Simulation summary

Within r2SCAN ΔSCF on r2SCAN+rVV10 geometries, a surface Rh atom (bonded to 2 H and 9 Rh; 0.1 Å above the adsorbate-free surface's top heavy atom; one of 6 alike) beside reacted trisilylamine (split into H3NSi3 (on Rh) and 6 × H (on Rh)) on pristine rhodium (111) substrate (coverage 1.01 per nm²) (remark: its lab check passed, but had no case like this; other products may be lower) is found to have an E$_B$(Rh 3d5/2) (E$_F$ = 0, calibrated to one experimental line) of 306.83 eV, a Rh 3d5/2 relative binding energy (substrate line set to zero) of -0.39 eV, an initial-state contribution to the Rh 3d5/2 core-level shift relative to the substrate peak of -0.46 eV and a final-state contribution to the Rh 3d5/2 core-level shift relative to the substrate peak of 0.07 eV.